First-principles data

Crystal, Space group, Method, Result
PtFe2Mn, "I4/mmm, #139", r2SCAN, average atomic basin volume of manganese from Bader analysis 10.6 Å^3; average atomic basin volume of iron from Bader analysis 11.5 Å^3; average atomic basin volume of platinum from Bader analysis 19.6 Å^3
BeSiAsP, "Cc, #9", r2SCAN, bulk-to-shear modulus ratio 1.31; longitudinal sound velocity v_L 7.44 km s⁻¹; transverse elastic wave velocity v_t 4.58 km s⁻¹; mean acoustic wave velocity 5.05 km s⁻¹; Debye temperature (Θ_D) 577 K; minimum lattice thermal conductivity 1.4 W/(m K)
Hf2Rh5As, Pbam, r2SCAN, Hf 5d contribution to N(E_F) in states per eV per Hf atom 0.014; Rh 4d contribution to N(E_F) in states per eV per Rh atom 0.091; As 4s contribution to N(E_F) in states per eV per As atom 0.003; As 4p contribution to N(E_F) in states per eV per As atom 0.020
PdRh2Ru, "R-3m, #166", r2SCAN, Ru 4d contribution to N(E_F) in states per eV per Ru atom 1.01; Rh 4d contribution to N(E_F) in states per eV per Rh atom 0.92; Pd 4d contribution to N(E_F) in states per eV per Pd atom 0.64
NbTi15O32, "P-4m2, #115", r2SCAN+U, G 61.9 GPa; elastic modulus 168 GPa; Poisson ratio 0.36; calculated density 3.96 g/cm^3; bulk modulus of elasticity 188 GPa; A_U 0.60
Pd3Co4, "I4/mmm, #139", r2SCAN, J_s 1.14 T; spin polarization P at the Fermi energy -62 %
Ag3Ni5, "Cmmm, #65", r2SCAN, ρλ along the worst axis 10.4 ×10⁻¹⁶ Ω m²; current spin polarization 65 %
Sn2AsP, "R-3m, #166", r2SCAN, real permittivity ε′ at 633 nm -0.60; imaginary part of the dielectric function at 633 nm 50
UFeTlSe3, "Cmcm, #63", r2SCAN+rVV10, Fe magnetic moment 3.14 Bohr magnetons; U magnetic moment -2.21 Bohr magnetons
TaSBr, "F-43m, #216", r2SCAN shifted to the HSE06 gap, 589 nm absorption coefficient due to k-conserving transitions 7.9 per μm; η_max of an ideal 0.5 μm thick solar cell (direct transitions only) 17.8 %
Pt6LaGe3Si, "P-6m2, #187", r2SCAN, La 5d contribution to N(E_F) in states per eV per La atom 0.29; La 4f contribution to N(E_F) in states per eV per La atom 0.037; Pt 5d contribution to N(E_F) in states per eV per Pt atom 0.20; Ge 4s contribution to N(E_F) in states per eV per Ge atom 0.040; Ge 4p contribution to N(E_F) in states per eV per Ge atom 0.15; Si 3p contribution to N(E_F) in states per eV per Si atom 0.25
K2GeSe2S, C2/m, r2SCAN+rVV10, hole effective mass along the b axis 1.3 m_e; hole effective mass at 9° from the normal to the ab plane 1.9 m_e; hole effective mass at 9° from the a axis 19 m_e